ZnAg2Cu (Imm2, No. 44)
functional: r2SCAN
cell volume per atom: 15 Å³/atom

Zn5Ga4 (I4/mmm)
functional: r2SCAN
lightness in the CIE L*a*b* color space: 94
a* (CIELAB colour): 0.00
CIELAB b*: -1
chroma (C*_ab): 1

ZrLa2CaAs4 (P2/m, No. 10)
functional: r²SCAN+rVV10
elastic stiffness constant C46: 19.3 GPa

ordered Rb0.5Na0.5BBr4 (R-3, No. 148)
functional: r²SCAN+rVV10 shifted to the HSE06 gap
n(0): 1.80
high-frequency dielectric constant: 3.24
refractive index at 589 nm: 1.83
birefringence Δn at long wavelengths: 0.010
birefringence (λ = 589 nm): 0.011
constringence: 38

CuCo2Fe3P6O24 (R3, No. 146)
functional: r²SCAN+U
hull distance: 84 meV per atom
mass per unit volume: 3.62 g cm⁻³

ZnIrRh6 (C2/m, No. 12)
functional: r2SCAN
unscreened Drude ħω_p: 3.82 eV
minimum unscreened plasma energy over polarizations: 3.72 eV
−ε′/ε″ (633 nm): 1.0
solar absorptance α_s (opaque): 21 %
visible light transmittance of a 10 nm film: 11 %
hyperbolic bandwidth: 0.00 eV

Ga4Au5Cu (C2/m, No. 12)
functional: r2SCAN
elastic stiffness constant C44: 28.5 GPa
elastic stiffness constant C55: 38.2 GPa
elastic stiffness constant C66: 20.1 GPa
elastic stiffness constant C15: -5.7 GPa
elastic stiffness constant C25: 3.6 GPa
elastic stiffness constant C35: -8.5 GPa

Pd6VTe (P4/mmm, No. 123)
functional: r2SCAN
remark: metallic, and in good metals electrons carry most of the heat
ratio of bulk modulus to shear modulus: 3.49
longitudinal speed of sound: 4.49 km s⁻¹
transverse sound velocity: 2.04 km s⁻¹
average sound velocity: 2.30 km s⁻¹
Debye temperature θ_D: 274 K
glass limit of κ_lat: 0.76 W/m·K